Calculated properties

FePt2 (C2/m)
functional: r²SCAN+SOC
magnetocrystalline anisotropy constant: 1.66 MJ/m³
MAE: 0.45 meV per magnetic atom
anisotropy field: 3.9 T
magnetic hardness parameter √(K/(μ₀M_s²)): 1.34
upper bound on (BH)_max: 232 kJ/m³

Ti4Mn3Ga (P4/mmm)
functional: r²SCAN+SOC
magnetocrystalline anisotropy constant: -0.10 MJ/m³
MAE: -0.024 meV per magnetic atom

MnPt3Se8 (R-3m)
functional: r²SCAN+SOC
magnetocrystalline anisotropy constant: 0.0099 MJ/m³
MAE: 0.017 meV per magnetic atom

Cr4SnTe8 (R-3m)
functional: r²SCAN+SOC
magnetocrystalline anisotropy constant: -0.63 MJ/m³
MAE: -0.37 meV per magnetic atom

Ti5NbCo6 (Immm)
functional: r²SCAN+SOC
magnetocrystalline anisotropy constant: 0.052 MJ/m³
MAE: 0.0088 meV per magnetic atom
anisotropy field: 0.28 T

FePd8Al2 (C2/m)
functional: r²SCAN+SOC
magnetocrystalline anisotropy constant: 0.0075 MJ/m³
MAE: 0.0075 meV per magnetic atom

CaCrZr2N4 (Cmcm)
functional: r²SCAN+SOC
magnetocrystalline anisotropy constant: 0.057 MJ/m³
MAE: 0.036 meV per magnetic atom

Co3NiAs4 (Pm)
functional: r²SCAN+SOC
magnetocrystalline anisotropy constant: 0.12 MJ/m³
MAE: 0.026 meV per magnetic atom
anisotropy field: 1.4 T
magnetic hardness parameter √(K/(μ₀M_s²)): 1.81
upper bound on (BH)_max: 9 kJ/m³

Ti2MnCo3 (P6_3/mmc)
functional: r²SCAN+SOC
magnetocrystalline anisotropy constant: 1.41 MJ/m³
MAE: 0.17 meV per magnetic atom
anisotropy field: 5.5 T
magnetic hardness parameter √(K/(μ₀M_s²)): 2.08
upper bound on (BH)_max: 81 kJ/m³

MnCo3P4 (Pm)
functional: r²SCAN+SOC
magnetocrystalline anisotropy constant: 0.036 MJ/m³
MAE: 0.020 meV per magnetic atom

V3CrRu4 (Pmmm)
functional: r²SCAN+SOC
magnetocrystalline anisotropy constant: 0.088 MJ/m³
MAE: 0.015 meV per magnetic atom

CrBe2 (P63/mmc)
functional: r²SCAN+SOC
magnetocrystalline anisotropy constant: 0.0069 MJ/m³
MAE: 0.0012 meV per magnetic atom

Mg2In3VS8 (R-3m)
functional: r²SCAN+SOC
magnetocrystalline anisotropy constant: 0.0067 MJ/m³
MAE: 0.013 meV per magnetic atom

Fe2Al (Immm)
functional: r²SCAN+SOC
magnetocrystalline anisotropy constant: 0.55 MJ/m³
MAE: 0.064 meV per magnetic atom
anisotropy field: 0.89 T
magnetic hardness parameter √(K/(μ₀M_s²)): 0.53
upper bound on (BH)_max: 477 kJ/m³

CoNi (Pmma)
functional: r²SCAN+SOC
magnetocrystalline anisotropy constant: 0.56 MJ/m³
MAE: 0.037 meV per magnetic atom
anisotropy field: 0.98 T
magnetic hardness parameter √(K/(μ₀M_s²)): 0.59
upper bound on (BH)_max: 407 kJ/m³
measured: Co0.5Ni0.5 (alloy, Fm-3m): magnetic anisotropy constant = -0.0108 MJ/m³ (293 K, K1; composition in %)

Co14NiGe (Amm2)
functional: r²SCAN+SOC
magnetocrystalline anisotropy constant: 0.10 MJ/m³
MAE: 0.0074 meV per magnetic atom